First-principles data

a free-standing (100) film of 5 cation layers cut from cubic (Fm-3m) HfO2, bare, held to its symmetry; HSE06 on r2SCAN+rVV10 geometries (remark: not checked against measurements; keeps its phase only while its symmetry is held); γ_surf (mean of both faces): 1.8 J m-2; energy measured from that of the bulk P21/c monoclinic structure: 796.8 meV per cation; absolute vacuum-level difference between the two surfaces: 0.00 eV
vacuum-separated Hf0.5Zr0.5O2 (100) slab containing 6 cation planes and constructed from the antipolar orthorhombic structure (space group Pbca), orientation given for a 10.0 Å × 5.2 Å × 5.1 Å cell, alternating hafnium and zirconium planes, biaxial strain ε = -1.5%, bare surfaces; r2SCAN+rVV10 (remark: not checked against measurements); γ_surf (mean of both faces, relative to the equally strained crystal): 2.3 J m-2; energy relative to the unstrained bulk monoclinic (P21/c) phase: 665.7 meV per cation; energy of the corresponding bulk at the same strain with respect to unstrained monoclinic (P21/c) bulk: 42.5 meV per cation; absolute vacuum-level difference between the two surfaces: 0.33 eV
substrate-free ZrO2 film 2 cation layers thick, cut parallel to the (-111) plane of the monoclinic P21/c crystal, 4 H2O(ads) per side per cell, cell area 44 Å²; HSE06 on r2SCAN+rVV10 geometries (remark: the same calculation in r2SCAN+rVV10 missed its lab check); γ_surf (mean of both faces, relative to the crystal and free H2O at 0 K): -0.3 J m-2; total-energy change on adsorption per H2O added to the pristine slab (negative if stabilizing): -0.911 eV